Computed values

| crystal | symmetry | system | theory | remark | surface energy γ [J m⁻²] |
|---|---|---|---|---|---|
| Al₃P₂As | No. 44 | (010) surface plane, 5.9 Å film | TPSS | doubtful: it includes the strain energy of another functional's geometry | 0.96 |
| ferroelectric lithium metaniobate | - | (112̄0) surface plane, 5.1 Å film | MACE-MPA-0 (machine-learned potential) | - | 0.83 |